{"compound": "B in a subsurface interstitial site of stepped Ir(211)", "system": "1.4 B nm⁻², minimum-energy site for 2.15 Å ≤ depth ≤ 4.3 Å", "method": "rev-vdW-DF2", "remark": "this method missed its lab check on pure metals", "formation energy of absorbed B from gas-phase BH3 with 3/2 H2(g) as by-product (negative means exothermic) [eV]": -0.27, "E − E(B on surface) [eV]": 1.88}
{"compound": "F at a subsurface interstitial site of the Si-terminated C49-TiSi2(021) surface", "system": "axes a < c < b, 1.2 F atoms/nm², most stable site 2.37 to 4.73 Å deep", "method": "r2SCAN+rVV10 on rescaled rev-vdW-DF2 geometries", "remark": "the same calculation in rev-vdW-DF2 missed its lab check on pure metals; the real surface would probably be partly covered by its own adatoms; metastable, as a structure with a displaced host atom lies lower", "E_abs of F (gas ref. HF − 0.5 H2, exothermic negative) [eV]": 2.74, "E − E(F on surface) [eV]": 4.14}
{"compound": "subsurface interstitial Cl under the Mo(100) surface", "system": "1.3 Cl atoms/nm², most stable site 2.15 to 4.3 Å deep", "method": "rev-vdW-DF2", "remark": "this method missed its lab check on pure metals; metastable, as a structure with a displaced host atom lies over 1 eV lower", "E_abs of Cl (gas ref. HCl − 0.5 H2, exothermic negative) [eV]": 6.16, "E − E(Cl on surface) [eV]": 8.45}
{"compound": "interstitial N in the subsurface of Co/Si-terminated CoSi(100)", "system": "1.3 N nm⁻², minimum-energy site for 2.15 Å ≤ depth ≤ 4.3 Å", "method": "rev-vdW-DF2", "remark": "this method missed its lab check on pure metals; the clean slab may be magnetic", "formation energy of absorbed N from gas-phase NH3 with 3/2 H2(g) as by-product (negative means exothermic) [eV]": 2.99}
{"compound": "tetragonal MoSi2(110) (Mo/Si-terminated) with H in a subsurface interstitial site", "system": "H in its lowest-energy position at depths up to 2.15 Å, 1.9 atoms nm⁻²", "method": "BEEF-vdW on rescaled rev-vdW-DF2 geometries", "remark": "the same calculation in rev-vdW-DF2 missed its lab check on pure metals", "hydrogen absorption energy E_abs referenced to gas-phase 1/2 H2 (negative values are exothermic) [eV]": 1.05, "E − E(H on surface) [eV]": 1.17}
{"compound": "subsurface interstitial C under the ferromagnetic Ni(111) surface", "system": "2.1 C atoms/nm², most stable site 2.15 to 4.3 Å deep", "method": "RPBE on rescaled rev-vdW-DF2 geometries", "remark": "the same calculation in rev-vdW-DF2 missed its lab check on pure metals", "carbon absorption energy from CH4 gas with release of 2 H2 to the gas phase (positive = endothermic) [eV]": 2.16, "E − E(C on surface) [eV]": -0.19}
{"compound": "interstitial C in the subsurface of Sc-terminated ScSi(010)", "system": "lattice axes ordered c < a < b, 1.7 C/nm², most favourable site in the 2.15–4.3 Å subsurface region", "method": "BEEF-vdW on rescaled rev-vdW-DF2 geometries", "remark": "the same calculation in rev-vdW-DF2 missed its lab check on pure metals; run without spin, though it may be magnetic", "carbon absorption energy from CH4 gas with release of 2 H2 to the gas phase (positive = endothermic) [eV]": 2.14, "E − E(C on surface) [eV]": -0.48}
{"compound": "subsurface interstitial P under the Ti(0001) surface", "system": "1.9 P atoms/nm², most stable site 2.15 to 4.3 Å deep", "method": "RPBE on rescaled rev-vdW-DF2 geometries", "remark": "the same calculation in rev-vdW-DF2 missed its lab check on pure metals; magnetic, but relaxed without spin; a whole plane shifted sideways, so it may depend on the slab's size", "formation energy of absorbed P from gas-phase PH3 with 3/2 H2(g) as by-product (negative means exothermic) [eV]": -1.17, "E − E(P on surface) [eV]": 0.76}
{"compound": "interstitial phosphorus just below the ruthenium (10-10) surface", "system": "1.4 P nm⁻², minimum-energy site for 2.15 Å ≤ depth ≤ 4.3 Å", "method": "r2SCAN+rVV10 on rescaled rev-vdW-DF2 geometries", "remark": "the same calculation in rev-vdW-DF2 missed its lab check on pure metals; metastable, as a structure with a displaced host atom lies over 1 eV lower", "formation energy of absorbed P from gas-phase PH3 with 3/2 H2(g) as by-product (negative means exothermic) [eV]": 3.05, "E − E(P on surface) [eV]": 5.76}
{"compound": "subsurface interstitial N under the Al-terminated NiAl(100) surface", "system": "1.5 N atoms/nm², most stable site 2.15 to 4.3 Å deep", "method": "BEEF-vdW on rescaled rev-vdW-DF2 geometries", "remark": "the same calculation in rev-vdW-DF2 missed its lab check on pure metals; the clean slab may be magnetic", "formation energy of absorbed N from gas-phase NH3 with 3/2 H2(g) as by-product (negative means exothermic) [eV]": 2.40}